Computed values

We ran PBEsol+DMFT on FeC2 (Pmmn) and found that its largest lasting moment of a d shell in the paramagnet is 0.591 μB, its largest instantaneous moment of a d shell is 1.813 μB and its mass enhancement of the quasiparticles is 1.856.
When ordered Sc0.375In0.375Al0.25N (P2/m) (uniaxially strained by -1% along [010]) is calculated with PET-OMAD-S (machine-learned potential), the energy relative to the unstrained cell is 1.151 meV/atom and the uniaxial stress, positive in tension is -3.297 GPa.
We ran r2SCAN+D3(BJ) on CoAsO4 (C2/m) and found that its calculated band gap is 1.9 eV.
We ran LDA+SOC on Ti6AgGe (P-6m2) (remark: doubtful: the average over energy may be far from the value at the Fermi level itself, and can even change the other way) and found that its density of states within about 0.2 eV of the Fermi level is 1.169 states/eV per atom.
We ran PET-OMat-S (machine-learned potential) on Sr2AlNbO6 (Fm-3m) and found that its volume is 12 Å³ per atom.
We ran DFT-PBEsol on CoAs (Pnma) and found that its density of states within about 0.4 eV of the Fermi level is 0.566 states/eV per atom and its highest zone-centre vibration of the computed cell is 308.3 cm⁻¹.
When NaLaYAg (P4mm) is calculated with DFT-PBEsol (remark: without LO-TO splitting), the highest zone-center phonon is 169 cm⁻¹.
We ran DFT-PBEsol on Na2LiS3 (Cm) and found that its calculated band gap is 1.7 eV.